P2S5 (Fdd2)
functional: r2SCAN+rVV10
ΔHf: -0.2 eV atom⁻¹
experiment: P4S10 (P-1): formation enthalpy = -364 kJ/mol (298 K)

tetragonal AlW4 (I4/m)
functional: DFT (r2SCAN)
ΔHf: 0.0 eV atom⁻¹

triclinic Cs2Ga2O10P2 (P-1)
functional: r2SCAN+U
ΔHf: -2.2 eV atom⁻¹

orthorhombic Co4Si3 (Pnma)
functional: DFT (r2SCAN)
ΔHf: -0.4 eV atom⁻¹

orthorhombic SnAlCr2Ti4 (Pmmm)
functional: DFT (r2SCAN)
ΔHf: -0.2 eV atom⁻¹

TiO(NO3)2 (C2)
functional: r2SCAN+rVV10
ΔHf: -1.1 eV atom⁻¹

CsFeMoO5 (P31)
functional: DFT (r2SCAN)
ΔHf: -2.0 eV atom⁻¹

monoclinic RuTiS3 (Pm)
functional: r2SCAN+rVV10
ΔHf: -1.1 eV atom⁻¹

trigonal ScMnMgO4 (P31m)
functional: r2SCAN+U
ΔHf: -3.0 eV atom⁻¹

rhombohedral AgTmKO2 (R3m)
functional: DFT (r2SCAN)
ΔHf: -2.2 eV atom⁻¹

Sc5Pd2Sb (I4/mcm)
functional: DFT (PBEsol)
ΔHf: -0.8 eV atom⁻¹

tetragonal Ga2Ni2Cr (P4/nmm)
functional: DFT (r2SCAN)
ΔHf: -0.3 eV atom⁻¹

monoclinic Ga2Ni7Mn3Y6 (C2/m)
functional: DFT (r2SCAN)
ΔHf: -0.3 eV atom⁻¹

monoclinic MnCeCl6 (P2/c)
functional: r2SCAN+U
ΔHf: -1.9 eV atom⁻¹

monoclinic OsCuO3 (C2/m)
functional: r2SCAN+U
ΔHf: -0.9 eV atom⁻¹

hexagonal Be3CaO4 (P-62c)
functional: hybrid DFT (HSE06)
ΔHf: -2.8 eV atom⁻¹

hexagonal In2S3 (P6_1)
functional: r2SCAN+rVV10
ΔHf: -0.7 eV atom⁻¹
experiment: In2S3 (I41/amd): formation enthalpy = -85 kcal/mol (298 K)

orthorhombic Ga7Fe9 (Cmmm)
functional: DFT (r2SCAN)
ΔHf: -0.1 eV atom⁻¹

Ni3Sb4 (P2/m), no spin
functional: r2SCAN+rVV10
ΔHf: -0.2 eV atom⁻¹

orthorhombic ordered Sc0.2Ga0.8N (Pmn2_1), spin-restricted
functional: DFT (r2SCAN)
ΔHf: -0.9 eV atom⁻¹

Ba2GeSiP4 (Fddd)
functional: DFT (r2SCAN)
ΔHf: -0.7 eV atom⁻¹

GdIBr (P63mc)
functional: r2SCAN+rVV10
ΔHf: -1.7 eV atom⁻¹

rhombohedral BiKTe (R-3m)
functional: optB86b-vdW
ΔHf: -0.5 eV atom⁻¹

triclinic RuLu2O6 (P-1)
functional: hybrid DFT (HSE06)
ΔHf: -2.4 eV atom⁻¹

hexagonal GaC (P6/mmm)
functional: r2SCAN+rVV10
ΔHf: 0.3 eV atom⁻¹

orthorhombic Mn3SiBi2 (Amm2)
functional: r2SCAN+rVV10
ΔHf: -0.1 eV atom⁻¹

ScRhB (P2/m)
functional: DFT (r2SCAN)
ΔHf: -0.9 eV atom⁻¹

orthorhombic BiLiS2 (Pnma)
functional: r2SCAN+rVV10
ΔHf: -0.8 eV atom⁻¹

orthorhombic SrB2O5H2 (P2_12_12_1), spin-restricted
functional: r2SCAN+rVV10
ΔHf: -2.4 eV atom⁻¹

orthorhombic LiK2CsGe4 (Pnma)
functional: DFT (r2SCAN)
ΔHf: -0.3 eV atom⁻¹

triclinic VAg2CaO4 (P-1)
functional: r2SCAN+U
ΔHf: -2.0 eV atom⁻¹

tetragonal Al5NiMg (P4mm)
functional: DFT (r2SCAN)
ΔHf: -0.1 eV atom⁻¹